Calculated properties

1. Sb2O3 (P21/c): rev-vdW-DF2 energy relative to the Pccn phase 23.00 meV atom⁻¹